Calculated properties

Calculations on interstitial Ta in wurtzite AlN in P63mc (in the lowest form on its migration path) with r²SCAN (remark: the supercell may bias an open shell's anisotropy; not checked against measurements) yield a lowest diagonal component of the elastic dipole tensor in its principal axes, for charge state +2 and a Fermi level at the valence band edge (positive if it swells the crystal) of 17.2 eV, an intermediate principal value of the force dipole tensor (elastic dipole, positive for dilation of the crystal) in the +2 charge state, EF at the valence band top of 20.7 eV and a largest principal elastic dipole component, q = +2, Fermi level referenced to and set at the VBM (positive sign for lattice dilation) of 41.7 eV.

Calculations on Mg on In's site in bixbyite In2O3 in Ia-3 (in its lowest form at each charge) with DD-r2SCAN (remark: not checked against measurements) yield a lowest diagonal component of the elastic dipole tensor in its principal axes, for charge state -1 and a Fermi level at the valence band edge (positive if it swells the crystal) of -4.6 eV, an intermediate principal value of the force dipole tensor (elastic dipole, positive for dilation of the crystal) in the -1 charge state, EF at the valence band top of -4.6 eV and a largest principal elastic dipole component, q = -1, Fermi level referenced to and set at the VBM (positive sign for lattice dilation) of -3.7 eV.

With r²SCAN, we obtain for a Hᵢ-Hᵢ pair in β-Si₃N₄ in No. 176 (in its lowest form at each charge) (remark: the pair may not be bound; not checked against measurements) a lowest diagonal component of the elastic dipole tensor in its principal axes, for charge state +2 and a Fermi level at the valence band edge (positive if it swells the crystal) of 4.0 eV, an intermediate principal value of the force dipole tensor (elastic dipole, positive for dilation of the crystal) in the +2 charge state, EF at the valence band top of 9.0 eV and a largest principal elastic dipole component, q = +2, Fermi level referenced to and set at the VBM (positive sign for lattice dilation) of 9.0 eV.

With r²SCAN, we obtain for Cl_O in cubic Y₂O₃ in No. 206 (in its lowest form at each charge) (remark: the supercell may bias an open shell's anisotropy; not checked against measurements) a lowest eigenvalue of the elastic dipole tensor in charge state 0 (positive for lattice expansion) of 8.2 eV, an intermediate eigenvalue of the elastic dipole tensor in charge state 0 (positive for lattice expansion) of 11.3 eV and a largest eigenvalue of the defect force-dipole tensor at charge 0 (positive when the defect expands the lattice) of 19.4 eV.

Calculations on Al_Si in N2 O1 Si2 in No. 36 (in its lowest form at each charge) with HSE06 (remark: not checked against measurements) yield a lowest diagonal component of the elastic dipole tensor in its principal axes, for charge state -1 and a Fermi level at the valence band edge (positive if it swells the crystal) of 5.6 eV, an intermediate principal value of the force dipole tensor (elastic dipole, positive for dilation of the crystal) in the -1 charge state, EF at the valence band top of 8.1 eV and a largest principal elastic dipole component, q = -1, Fermi level referenced to and set at the VBM (positive sign for lattice dilation) of 9.9 eV.

With HSE06, we obtain for a Hᵢ-Oᵢ pair in zinc-blende SiGe (an ordered alloy, in its lowest form at each charge) (remark: not checked against measurements) a lowest diagonal component of the elastic dipole tensor in its principal axes, for charge state -1 and a Fermi level at the valence band edge (positive if it swells the crystal) of 1.2 eV, an intermediate principal value of the force dipole tensor (elastic dipole, positive for dilation of the crystal) in the -1 charge state, EF at the valence band top of 2.4 eV and a largest principal elastic dipole component, q = -1, Fermi level referenced to and set at the VBM (positive sign for lattice dilation) of 14.8 eV.

With r²SCAN, we obtain for Siᵢ in CuAu-type InGaAs₂ (an ordered alloy, in the lowest form on its migration path) (remark: a rival form or path lies close; not checked against measurements) a lowest diagonal component of the elastic dipole tensor in its principal axes, for charge state +2 and a Fermi level at the valence band edge (positive if it swells the crystal) of 8.1 eV, an intermediate principal value of the force dipole tensor (elastic dipole, positive for dilation of the crystal) in the +2 charge state, EF at the valence band top of 12.5 eV and a largest principal elastic dipole component, q = +2, Fermi level referenced to and set at the VBM (positive sign for lattice dilation) of 12.5 eV.

Calculations on Mo_Si in 4H-SiC (in its lowest form at each charge) with DD-r2SCAN (remark: not checked against measurements) yield a lowest eigenvalue of the elastic dipole tensor in charge state 0 (positive for lattice expansion) of 8.1 eV, an intermediate eigenvalue of the elastic dipole tensor in charge state 0 (positive for lattice expansion) of 12.6 eV and a largest eigenvalue of the defect force-dipole tensor at charge 0 (positive when the defect expands the lattice) of 12.6 eV.

Calculations on Au_Hf in monoclinic HfO₂ in No. 14 (in its lowest form at each charge) with DD-r2SCAN (remark: the supercell may bias an open shell's anisotropy; not checked against measurements) yield a lowest diagonal component of the elastic dipole tensor in its principal axes, for charge state +2 and a Fermi level at the valence band edge (positive if it swells the crystal) of -9.2 eV, an intermediate principal value of the force dipole tensor (elastic dipole, positive for dilation of the crystal) in the +2 charge state, EF at the valence band top of 4.3 eV and a largest principal elastic dipole component, q = +2, Fermi level referenced to and set at the VBM (positive sign for lattice dilation) of 5.4 eV.

Calculations on Nᵢ in B1 N1 in No. 216 (in its lowest form at each charge) with HSE06 (remark: not checked against measurements) yield a lowest diagonal component of the elastic dipole tensor in its principal axes, for charge state -1 and a Fermi level at the valence band edge (positive if it swells the crystal) of 18.1 eV, an intermediate principal value of the force dipole tensor (elastic dipole, positive for dilation of the crystal) in the -1 charge state, EF at the valence band top of 18.1 eV and a largest principal elastic dipole component, q = -1, Fermi level referenced to and set at the VBM (positive sign for lattice dilation) of 49.9 eV.

With r²SCAN, we obtain for W_Co in fluorite-type CoSi₂ (remark: not checked against measurements) a minimum principal component of the elastic dipole tensor (positive = expansive) of 3.8 eV, a median of the three elastic dipole tensor eigenvalues (positive when the crystal tends to expand) of 17.6 eV and a P1 (elastic dipole principal values ordered P1 ≥ P2 ≥ P3, positive for dilatation of the crystal) of 17.6 eV.

Calculations on an As_Ge-V_Ge pair in rutile GeO₂ in No. 136 (in its lowest form at each charge) with HSE06 (remark: the supercell may bias an open shell's anisotropy; not checked against measurements) yield a lowest diagonal component of the elastic dipole tensor in its principal axes, for charge state -2 and a Fermi level at the valence band edge (positive if it swells the crystal) of 0.8 eV, an intermediate principal value of the force dipole tensor (elastic dipole, positive for dilation of the crystal) in the -2 charge state, EF at the valence band top of 8.5 eV and a largest principal elastic dipole component, q = -2, Fermi level referenced to and set at the VBM (positive sign for lattice dilation) of 9.4 eV.

With DD-r2SCAN, we obtain for a B_Ge-Hᵢ pair in Ge (in its lowest form at each charge) a lowest eigenvalue of the elastic dipole tensor in charge state 0 (positive for lattice expansion) of -6.3 eV, an intermediate eigenvalue of the elastic dipole tensor in charge state 0 (positive for lattice expansion) of -6.3 eV and a largest eigenvalue of the defect force-dipole tensor at charge 0 (positive when the defect expands the lattice) of -0.9 eV.

Calculations on Coᵢ in zinc oxide (ZnO) (in the lowest form on its migration path) with HSE06 (remark: a rival form or path lies close; the supercell may bias an open shell's anisotropy; a doubtful electronic state; not checked against measurements) yield a lowest diagonal component of the elastic dipole tensor in its principal axes, for charge state +2 and a Fermi level at the valence band edge (positive if it swells the crystal) of 8.4 eV, an intermediate principal value of the force dipole tensor (elastic dipole, positive for dilation of the crystal) in the +2 charge state, EF at the valence band top of 13.9 eV and a largest principal elastic dipole component, q = +2, Fermi level referenced to and set at the VBM (positive sign for lattice dilation) of 13.9 eV.

Calculations on Sn on Ga's site next to a vacancy of Ga in beta-Ga2O3 in C2/m (in its lowest form at each charge) with HSE06 (remark: the supercell may bias an open shell's anisotropy; not checked against measurements) yield a lowest eigenvalue of the elastic dipole tensor in charge state 0 (positive for lattice expansion) of -4.3 eV, an intermediate eigenvalue of the elastic dipole tensor in charge state 0 (positive for lattice expansion) of 2.0 eV and a largest eigenvalue of the defect force-dipole tensor at charge 0 (positive when the defect expands the lattice) of 11.0 eV.

Calculations on a Ge_La-V_O pair in A-type La₂O₃ (in its lowest form at each charge) with HSE06 (remark: not checked against measurements) yield a lowest diagonal component of the elastic dipole tensor in its principal axes, for charge state -1 and a Fermi level at the valence band edge (positive if it swells the crystal) of 3.0 eV, an intermediate principal value of the force dipole tensor (elastic dipole, positive for dilation of the crystal) in the -1 charge state, EF at the valence band top of 5.4 eV and a largest principal elastic dipole component, q = -1, Fermi level referenced to and set at the VBM (positive sign for lattice dilation) of 7.6 eV.

Calculations on Nb_Si in α-quartz SiO₂ in No. 154 (in its lowest form at each charge) with r²SCAN (remark: the supercell may bias an open shell's anisotropy; not checked against measurements) yield a lowest eigenvalue of the elastic dipole tensor in charge state 0 (positive for lattice expansion) of 1.0 eV, an intermediate eigenvalue of the elastic dipole tensor in charge state 0 (positive for lattice expansion) of 2.8 eV and a largest eigenvalue of the defect force-dipole tensor at charge 0 (positive when the defect expands the lattice) of 8.4 eV.

With HSE06, we obtain for F_O in m-ZrO₂ (in its lowest form at each charge) (remark: not checked against measurements) a lowest diagonal component of the elastic dipole tensor in its principal axes, for charge state +1 and a Fermi level at the valence band edge (positive if it swells the crystal) of -2.7 eV, an intermediate principal value of the force dipole tensor (elastic dipole, positive for dilation of the crystal) in the +1 charge state, EF at the valence band top of 2.5 eV and a largest principal elastic dipole component, q = +1, Fermi level referenced to and set at the VBM (positive sign for lattice dilation) of 2.8 eV.

Calculations on Sc on Ni's site in MnP-type NiSi in Pnma with PBEsol (remark: not checked against measurements) yield a minimum principal component of the elastic dipole tensor (positive = expansive) of 13.7 eV, a median of the three elastic dipole tensor eigenvalues (positive when the crystal tends to expand) of 14.9 eV and a P1 (elastic dipole principal values ordered P1 ≥ P2 ≥ P3, positive for dilatation of the crystal) of 15.5 eV.

With r²SCAN, we obtain for F on O's site next to a vacancy of Sn in rutile SnO2 in P42/mnm (in its lowest form at each charge) (remark: not checked against measurements) a lowest diagonal component of the elastic dipole tensor in its principal axes, for charge state -3 and a Fermi level at the valence band edge (positive if it swells the crystal) of 6.5 eV, an intermediate principal value of the force dipole tensor (elastic dipole, positive for dilation of the crystal) in the -3 charge state, EF at the valence band top of 10.1 eV and a largest principal elastic dipole component, q = -3, Fermi level referenced to and set at the VBM (positive sign for lattice dilation) of 13.3 eV.

With PBEsol, we obtain for Ru on Ta's site in θ-TaN in P-6m2 (remark: not checked against measurements) a minimum principal component of the elastic dipole tensor (positive = expansive) of -7.2 eV, a median of the three elastic dipole tensor eigenvalues (positive when the crystal tends to expand) of -2.6 eV and a P1 (elastic dipole principal values ordered P1 ≥ P2 ≥ P3, positive for dilatation of the crystal) of 4.7 eV.

Calculations on a Mn_Ru-V_Ru pair in Ru (in the lowest form on its migration path) with RPBE (remark: a rival form or path lies close; the same calculation in PBEsol missed its lab check) yield a minimum principal component of the elastic dipole tensor (positive = expansive) of -10.2 eV, a median of the three elastic dipole tensor eigenvalues (positive when the crystal tends to expand) of -9.6 eV and a P1 (elastic dipole principal values ordered P1 ≥ P2 ≥ P3, positive for dilatation of the crystal) of -7.6 eV.

With DD-r2SCAN, we obtain for Nᵢ in indium gallium zinc oxide (InGaZnO₄) in No. 10 (with its cations ordered, in its lowest form at each charge) (remark: the supercell may bias an open shell's anisotropy; not checked against measurements) a lowest diagonal component of the elastic dipole tensor in its principal axes, for charge state +2 and a Fermi level at the valence band edge (positive if it swells the crystal) of 7.1 eV, an intermediate principal value of the force dipole tensor (elastic dipole, positive for dilation of the crystal) in the +2 charge state, EF at the valence band top of 19.2 eV and a largest principal elastic dipole component, q = +2, Fermi level referenced to and set at the VBM (positive sign for lattice dilation) of 27.1 eV.

With HSE06, we obtain for a V_O-V_O pair in rhombohedral LaAlO₃ (in its lowest form at each charge) (remark: rough, as the host's stress is far from linear; not checked against measurements) a lowest eigenvalue of the elastic dipole tensor in charge state 0 (positive for lattice expansion) of -4.9 eV, an intermediate eigenvalue of the elastic dipole tensor in charge state 0 (positive for lattice expansion) of -4.0 eV and a largest eigenvalue of the defect force-dipole tensor at charge 0 (positive when the defect expands the lattice) of 0.9 eV.